First-principles data

LiScSiAs (space group P4/nmm) | DFT-PBEsol | net magnetization: 0.00 μ_B/atom